Computed values

HfSe2, sheet, +1.6% biaxial strain in its plane / PBEsol / electron affinity: 4.98 eV